Within PBEsol, orthorhombic SrHfO₃ [Cmcm, no. 63] is found to have an energy relative to the Pnma structure of 5.01 meV/atom.

Cu2AlGaO4 [P-3m1] was studied in r²SCAN, where its elastic constant C33 equals 557.6 GPa, its elastic constant C44 equals 34.99 GPa, its Poisson's ratio (Hill average) equals 0.319, its longitudinal speed of sound in a polycrystal equals 7.006 km/s, its transverse speed of sound in a polycrystal equals 3.613 km/s and its elastic Debye temperature equals 551.3 K.